DFT results

Sn3Ge3Si8 [R3m], H substituting for Ge (site 3 of 3), 1 in 9 / r²SCAN / a 4.038 Å / length of lattice vector c 69.31 Å / average distance from the dopant site to its 4 nearest neighbors 2.433 Å / relative change in volume per atom -2.213 %
Mo1 V2, (110)-oriented slab, around 11 angstroms thick, outermost vanadium swapped out for silicon / r²SCAN / vacuum work function 4.2 eV